We ran r²SCAN+rVV10 on AgGe2Te3 (space group Immm) and found that its shear modulus is 27 GPa and its Young's modulus is 70 GPa.
When Sr2CaWO6 (space group #14) is calculated with r²SCAN+rVV10, the shear modulus is 66 GPa and the Young's modulus is 170 GPa.
We ran r²SCAN on Sr7TiN6 (space group Pbcn) and found that its shear modulus is 39 GPa and its Young's modulus is 98 GPa.
When UMn (space group #227) is calculated with r²SCAN, the shear modulus is 103 GPa and the Young's modulus is 229 GPa.
We ran r²SCAN on Ba4Fe2Se4I5 (space group #87) and found that its shear modulus is 13 GPa and its Young's modulus is 34 GPa.
We ran r²SCAN on ZnAlSbTe (space group #29) and found that its shear modulus is 28 GPa and its Young's modulus is 71 GPa.
When Zn2Ge3O8 (space group #212) is calculated with r²SCAN, the shear modulus is 66 GPa and the Young's modulus is 175 GPa.
When NdCu4Hg (space group #216) is calculated with PBEsol, the shear modulus is 44 GPa and the Young's modulus is 117 GPa.
When CaZrTi2O7 (space group #2) is calculated with r²SCAN+rVV10, the shear modulus is 95 GPa and the Young's modulus is 242 GPa.
When HfTi4Te10 (space group P-3m1) is calculated with r²SCAN+rVV10, the shear modulus is 21 GPa and the Young's modulus is 51 GPa.
We ran r²SCAN on Sr3Tm2Ge3O12 (space group Ia-3d) and found that its shear modulus is 61 GPa and its Young's modulus is 157 GPa.
We ran r²SCAN+U on CrZrSbO6 (space group P42nm) and found that its shear modulus is 104 GPa and its Young's modulus is 269 GPa.
We ran r²SCAN on cesium scandium double molybdate (space group #164) and found that its shear modulus is 19 GPa and its Young's modulus is 47 GPa.
We ran r²SCAN on LaZnGa (space group #194) and found that its shear modulus is 46 GPa and its Young's modulus is 112 GPa.
We ran r²SCAN on ZnGa2GeN4 (space group #31) and found that its shear modulus is 109 GPa and its Young's modulus is 275 GPa.
We ran r²SCAN on Fe6BP (space group #11) and found that its shear modulus is 77 GPa and its Young's modulus is 202 GPa.